{"compound": "LaCuAl3", "space_group": "Fmm2", "method": "r2SCAN+D3(BJ)-ATM+SOC", "density of states N(E) averaged over approximately E_F ± 0.4 eV [states/eV per atom]": 0.275}
{"compound": "ordered AlAs0.5Sb0.5", "space_group": "C2/m", "system": "point defect Se_Sb, 1 out of 18", "method": "PBEsol", "density of states N(E) averaged over approximately E_F ± 0.4 eV [states/eV per atom]": 0.365}
{"compound": "Hf3Rh2In3", "space_group": "P-62m", "system": "point defect Fe_Rh, 1 out of 6", "method": "GAM", "density of states N(E) averaged over approximately E_F ± 0.4 eV [states/eV per atom]": 0.564}
{"compound": "Mn4GaGe3", "space_group": "R3", "system": "neutral Ge vacancy, 32-atom cell", "method": "LDA", "density of states N(E) averaged over approximately E_F ± 0.4 eV [states/eV per atom]": 0.768, "spin polarization P close to the Fermi level [%]": -8.54}
{"compound": "dinickel boride", "space_group": "I4/mcm", "method": "r2SCAN-L", "density of states N(E) averaged over approximately E_F ± 0.4 eV [states/eV per atom]": 0.662}
{"compound": "YAuSi", "space_group": "P63/mmc", "system": "point defect Sn_Si, 1 out of 8", "method": "TM", "density of states N(E) averaged over approximately E_F ± 0.4 eV [states/eV per atom]": 0.463}
{"compound": "D022 NbPd3", "space_group": "I4/mmm", "system": "point defect Pb_Nb, 1 out of 9", "method": "r2SCAN", "density of states N(E) averaged over approximately E_F ± 0.4 eV [states/eV per atom]": 0.464}
{"compound": "La3RhAg2In3", "space_group": "P31m", "method": "r2SCAN", "density of states N(E) averaged over approximately E_F ± 0.4 eV [states/eV per atom]": 0.835}
{"compound": "TaZn3", "space_group": "P4/mmm", "system": "Ga substituting for Zn (next to 4 Ta and 8 Zn), 1 in 24", "method": "HSE06", "density of states N(E) averaged over approximately E_F ± 0.4 eV [states/eV per atom]": 0.227}
{"compound": "Ba3Ga5", "space_group": "P63/mmc", "method": "rMS-RPBEl", "density of states N(E) averaged over approximately E_F ± 0.4 eV [states/eV per atom]": 0.438}
{"compound": "Zr5AlC2", "space_group": "P-6m2", "system": "point defect V_Al^×, 32-site supercell", "method": "LDA", "density of states N(E) averaged over approximately E_F ± 0.4 eV [states/eV per atom]": 0.685}
{"compound": "Se", "space_group": "Pm-3m", "system": "Br substituting for Se, 1 in 32", "method": "HSE06", "density of states N(E) averaged over approximately E_F ± 0.4 eV [states/eV per atom]": 0.447}
{"compound": "MgZr3Ti2", "space_group": "P4/mmm", "system": "point defect V_Mg^×, 24-site supercell", "method": "HSE06", "density of states N(E) averaged over approximately E_F ± 0.4 eV [states/eV per atom]": 0.879}
{"compound": "TiPt3Ag2", "space_group": "P2/m", "method": "PBEsol", "density of states N(E) averaged over approximately E_F ± 0.4 eV [states/eV per atom]": 0.448}
{"compound": "V3Au2", "space_group": "I4/mmm", "system": "point defect Vac_Au^×, 25-site supercell", "method": "MS0", "density of states N(E) averaged over approximately E_F ± 0.4 eV [states/eV per atom]": 0.791}
{"compound": "Sc3Ni4Ge4", "space_group": "Immm", "system": "Si substituting for Ge (9-fold site), 1 in 12", "method": "PBEsol", "density of states N(E) averaged over approximately E_F ± 0.4 eV [states/eV per atom]": 0.556}
{"compound": "Sc3Pd2In3", "space_group": "P-62m", "method": "AM05", "density of states N(E) averaged over approximately E_F ± 0.4 eV [states/eV per atom]": 0.605}
{"compound": "Ta5Mo3", "space_group": "P4/mmm", "system": "point defect Mo_Ta^× (site 3 of 3), 32-site supercell", "method": "HSE06", "density of states N(E) averaged over approximately E_F ± 0.4 eV [states/eV per atom]": 0.751}
{"compound": "Ti3Co2", "space_group": "P4/mmm", "system": "point defect Ir_Co (13-fold site), 1 out of 16", "method": "PBEsol", "remark": "doubtful", "density of states N(E) averaged over approximately E_F ± 0.4 eV [states/eV per atom]": 1.097, "total magnetic moment per cell [Bohr magnetons]": 8.273, "largest single-site spin moment (m_max) [Bohr magnetons]": 0.930}
{"compound": "MnTe2", "space_group": "Cmcm", "system": "neutral Mn-on-Te antisite, 24-atom cell", "method": "rVV10", "density of states N(E) averaged over approximately E_F ± 0.4 eV [states/eV per atom]": 0.429, "spin polarization P close to the Fermi level [%]": -7.28, "total magnetic moment per cell [Bohr magnetons]": 3.927, "largest single-site spin moment (m_max) [Bohr magnetons]": 3.829}
{"compound": "Mo5RuPtAl", "space_group": "Pmm2", "system": "neutral Pt-on-Mo antisite (site 3 of 3), 32-atom cell", "method": "PBEsol", "density of states N(E) averaged over approximately E_F ± 0.4 eV [states/eV per atom]": 0.727}
{"compound": "α′-Ag3In", "space_group": "Pm-3m", "method": "vdW-DF2", "remark": "doubtful", "density of states N(E) averaged over approximately E_F ± 0.4 eV [states/eV per atom]": 0.381}
{"compound": "ordered W0.375Mo0.625", "space_group": "P4mm", "system": "point defect W_Mo^× (site 1 of 4), 32-site supercell", "method": "optPBE-vdW", "density of states N(E) averaged over approximately E_F ± 0.4 eV [states/eV per atom]": 0.623}
{"compound": "MnGaSi", "space_group": "I4/mmm", "system": "neutral Mn-on-Ga antisite, 30-atom cell", "method": "r2SCAN", "density of states N(E) averaged over approximately E_F ± 0.4 eV [states/eV per atom]": 0.507, "spin polarization P close to the Fermi level [%]": -5.00, "total magnetic moment per cell [Bohr magnetons]": 4.827, "largest single-site spin moment (m_max) [Bohr magnetons]": 3.933}
{"compound": "CaMg2Rh", "space_group": "Cmcm", "system": "point defect V_Rh^×, 32-site supercell", "method": "r2SCAN", "density of states N(E) averaged over approximately E_F ± 0.4 eV [states/eV per atom]": 0.474}
{"compound": "AlB2-type niobium diboride", "method": "PBEsol", "density of states N(E) averaged over approximately E_F ± 0.4 eV [states/eV per atom]": 0.335}
{"compound": "PtAgCu6", "space_group": "P4/mmm", "system": "point defect Pd_Ag, 1 out of 4", "method": "r2SCAN", "density of states N(E) averaged over approximately E_F ± 0.4 eV [states/eV per atom]": 0.285}
{"compound": "Nb8Ni3Pt", "space_group": "I4mm", "method": "PBEsol", "density of states N(E) averaged over approximately E_F ± 0.4 eV [states/eV per atom]": 0.875, "highest Γ-point phonon frequency of the simulation cell [cm-1]": 243.6, "Nb2Pt–Nb2Ni mixing energy (P4/nmm endmembers as reference) [meV/atom]": -2.840}
{"compound": "VCr5", "space_group": "Cmmm", "method": "HSE06", "density of states N(E) averaged over approximately E_F ± 0.4 eV [states/eV per atom]": 0.418}
{"compound": "Cu2RhSe4", "space_group": "P2/m", "method": "HSE06", "density of states N(E) averaged over approximately E_F ± 0.4 eV [states/eV per atom]": 0.341}
{"compound": "La8SnSb3Te4", "space_group": "R-3m", "system": "point defect B_i^×, 32-site supercell", "method": "r2SCAN+SOC", "density of states N(E) averaged over approximately E_F ± 0.4 eV [states/eV per atom]": 0.389}
{"compound": "Sc2Ir", "space_group": "Fd-3m", "system": "W substituting for Sc (6-fold site), 1 in 16", "method": "TM", "density of states N(E) averaged over approximately E_F ± 0.4 eV [states/eV per atom]": 0.809}